DFT results

Al2PSb (space group R3m), (11-20) surface, 4.1 Å film by GGA-PBE => electron affinity (EA) 3.66 eV
BiSbSe2Te (space group R-3m) by PBE+D3(BJ) => lattice constant a 4.172 Å, c-axis length 57.49 Å, crystal density 7.087 g/cc, mean nearest-neighbour distance 2.907 Å, average interlayer spacing 9.581 Å